Computed values

Calculations on a Cl atom (bonded to Mo) of intact adsorbed MoOCl4 on clean C54-TiSi<sub>2</sub>(001) slab (θ = 0.64 nm⁻²) with RPBE ΔSCF on r²SCAN+rVV10 geometries (remark: its lab check passed, but had no case like this; the thin slab distorts; the surface is metastable, as it has a lower form; partly dissociated, with a bond stretched by over 18%; at best metastable, as a reacted form is lower; a charge-transfer final state, so the main line may lie higher) yield a binding energy of the Cl 2p3/2 photoemission line (zero at the Fermi level, calibrated using one measured line) of 197.11 eV.
With HSE06+D3(BJ)//r²SCAN+rVV10, we obtain for the Re_n cluster (n = 2) adsorbed on a 1T-phase SnS<sub>2</sub> monolayer (putative ground state, reactive adsorption included) (remark: the same calculation in r2SCAN+rVV10 missed its lab check; it reacts with the surface, and a lower structure may well be missing) a cluster binding energy per atom with respect to atoms in vacuum (> 0 if bound) of 5.36 eV.
Calculations on the Si-Si bond oxidation of SiH<sub>3</sub>-SiH<sub>3</sub> (silicon cluster model) by H<sub>2</sub>O<sub>2</sub> in aqueous solution (+1 explicit H2O, [etchant] = 1 M, one-step oxidation mechanism) with ωB97M-V/SMD//B3LYP-D4 (remark: this method missed its lab check; the change with temperature is unreliable) yield a Gibbs free energy of activation ΔG‡ at 80 °C for the greatest climb from the reactants or any previously reached minimum of 144.1 kJ mol⁻¹ and a lg(k/s⁻¹) per bond from Eyring theory at 80 °C and c(etchant) = 1 mol/L of -8.4.
Calculations on the reaction Ni(dmap)2* → Ni(CH3N(CH3)CH2C(CH3)O)(dmap)* + H* on Al-terminated Ni2Al3(10-11) (dmap: 1-dimethylamino-2-propoxide) with harmonic transition-state theory on r²SCAN+rVV10//rev-vdW-DF2 (remark: the same calculation in rev-vdW-DF2 missed its lab check on barriers; a bond is so stretched that an adsorbate may be little more than its pieces) yield a lg(k<sub>rev</sub>/s⁻¹) at 300 °C, site-normalised, unit coverages of 3.3.
With HSE06 on r²SCAN geometries, we obtain for a Ga atom (neighbours O at 1.83, 1.84 and 1.87 Å; H at 1.62 Å; nearest metal Ga at 3.00 Å; 1.44 Å from the defect) at an O vacancy holding one H (charge -1; as H on metal; the missing O was bonded to 1 In and 3 Ga; nearest metals Ga at 1.4 Å, Ga at 2.0 Å, Ga at 2.3 Å, In at 3.1 Å and Ga at 3.3 Å) in amorphous In-Ga-O with In:Ga = 1:2 (remark: such values missed their lab check; a learned potential made the glass; metals trap two of the electrons, and in HSE06 such forms are almost never as stable as charge +1) a ⁷¹Ga C_Q of -21.3 MHz and an electric field gradient asymmetry parameter of 0.63.
Calculations on the reaction O-AlMe2* + H2O2 → O-AlMe(OOH)* + CH4 (co-reactant's ligand exchange; following O-H* + AlMe3 → O-AlMe2* + CH4; the grafted Al is bonded to one O and one OH of the surface) on hydroxylated α-cristobalite SiO<sub>2</sub>(101) (single silanols, 4.9 OH/nm²) (1.63 nm² surface cell) with HSE06-D3(BJ)//r²SCAN+rVV10 (remark: not checked against measurements; includes a rearrangement after desorption) yield a gaseous product desorption energy of -0.14 eV.
Calculations on Ca on Al's site next to Ge on Al's site in α-Al2O3 (R-3c) (charge -1, spin 1/2, about C3 symmetry, nucleus: O with 4 Al at 1.82 to 2.00 Å, 4.23 Å from the atom with the most spin, mean of 3 alike) with PBEsol on HSE06 geometries (remark: this charge is never the stable one) yield an isotropic ¹⁷O hyperfine constant A<sub>iso</sub> of -7.49 MHz, a ¹⁷O anisotropic hfi parameter (A∥ − a)/2 of -0.85 MHz, a C<sub>Q</sub>(¹⁷O) of 2.03 MHz and a spin density integrated over the atom's Voronoi cell of 0.006 electrons.
Calculations on a V_O–NH complex near the o-Hf<sub>0.5</sub>Zr<sub>0.5</sub>O<sub>2</sub>(100)/a-Al<sub>2</sub>O<sub>3</sub> interface (distance from interface 1 into the amorphous Al<sub>2</sub>O<sub>3</sub>: 0.0 Å) with HISS (remark: one site in one model; a lower structure may be missing; not checked against measurements) yield a binding energy (positive if bound) relative to a free NH radical (Fermi level at mid-gap of orthorhombic Hf0.5Zr0.5O2) of 2.94 eV.